Simulation summary

crystal & space group & theory & mean longitudinal optical phonon energy [meV] \\
\hline
sperrylite (platinum diarsenide) & - & r2SCAN & 26 \\
TlInS$_2$ (thallium indium disulfide) & R$\bar{3}$m & r2SCAN & 25 \\
YSiS$_3$ & P2$_1$/c & r2SCAN & 31 \\
AgLaSe$_2$ & P2$_1$/c & r2SCAN+rVV10 and r2SCAN & 22 \\
Ho$_2$O$_2$Se & P$\bar{3}$m1 & r2SCAN & 51 \\
InMg$_2$CuS$_4$ & I$\bar{4}$2m & r2SCAN & 43 \\
BaLaCuTe2Se & Cmcm & r2SCAN+rVV10 and r2SCAN & 19 \\
Ca4BiPO & I4mm & r2SCAN & 32 \\
CeBaN$_2$ & P6$_3$/mmc & r2SCAN & 56 \\
Ag2SiTe3 & Cmc21 & r2SCAN+rVV10 and r2SCAN & 22 \\
Ga$_5$As$_3$Se$_3$ & Pmm2 & r2SCAN+rVV10 and r2SCAN & 27 \\
double perovskite ErBa$_2$SbO$_6$ & - & r2SCAN & 56 \\
ordered Cd$_{0.5}$Zn$_{0.5}$O & Pna2$_1$ & r2SCAN & 60 \\
Zr$_2$Na$_5$F$_{13}$ & C2/m & r2SCAN & 47 \\
Ga$_2$Te$_2$Se & Cc & r2SCAN+rVV10 and r2SCAN & 21 \\
Ba$_3$ThSe$_7$ & Imm2 & r2SCAN+rVV10 and r2SCAN & 21 \\
ordered In$_{0.5}$Al$_{0.5}$N & Pna2$_1$ & r2SCAN & 83 \\
ordered MgTe$_{0.8}$S$_{0.2}$ & P3m1 & r2SCAN+rVV10 and r2SCAN & 37 \\
Lu2O3 & Ia-3 & r2SCAN & 70 \\
Al$_2$CS & I$\bar{4}$2d & r2SCAN & 73 \\
ZnLaAsO & R$\bar{3}$m & r2SCAN & 41 \\
ordered Mg$_{0.5}$Cd$_{0.5}$S & P$\bar{4}$m2 & r2SCAN & 41 \\
CuYSrSe$_2$S & Cmcm & r2SCAN & 27 \\
Y$_3$SbO$_3$ & C2/m & r2SCAN & 44 \\
β-K2Te2 & P63/mmc & r2SCAN+rVV10 and r2SCAN & 16 \\
YN (yttrium nitride) & P6$_3$/mmc & r2SCAN & 63 \\
SnTi$_3$O$_8$ & P2 & r2SCAN & 86 \\
MgGeP$_2$ (magnesium germanium phosphide) & P$\bar{4}$m2 & r2SCAN & 49 \\
Mg3CdS4 & P-43m & r2SCAN & 46 \\
ordered Mg$_{0.25}$Hg$_{0.75}$S & P$\bar{4}$3m & r2SCAN+rVV10 and r2SCAN & 23 \\
NdCuOTe & P4/nmm & r2SCAN & 33 \\
MoTeS & R3m & r2SCAN+rVV10 and r2SCAN & 25 \\